Computed values

## H2O6P2Ti (space group P-3)
DD-r2SCANH results
calculated bandgap energy: 6.2 eV

## crystal of MoS2 grown at anion share 0.9 and a temperature of 1100 °C, with niobium doping of 10^19.4 per cm³
r2SCAN results
remark: an upper limit
base-10 logarithm of the compensating charge per cubic centimeter: 12